crystal, space group, case, method, minimum optical phonon frequency ω_min at the Γ point (imaginary modes negative) [1/cm]
AlCu, P-6m2, "+2% uniaxial strain along [1-100], other dimensions held", GGA-PBE, 166.8
Ga₂Th, "P6/mmm, hexagonal", -, PET-OMat-S (machine-learned potential), 56.94